Task: estimate the rVV10 result for AgAuGe2Se2S4 (Cm) (remark: doubtful: the cell and its end members may not have kept one structure).
Answer: energy of mixing from AgGeSeS2 and AuGeSeS2 in the C2/m structure -7.414 meV/atom